Calculated properties

r2SCAN+rVV10 and r2SCAN predicts that 2H-MoSeS has a frequency of the most intense Raman mode of 297 cm-1, an area percentage of the strongest Raman peak of 64, a scattering efficiency of the strongest Raman-active phonon of 3500 ×10⁻⁹ per cm per sr, a Raman scattering efficiency dS/dΩ summed over all modes of 5400 ×10⁻⁹ per cm per sr and a mean ε_∞ of 12.44.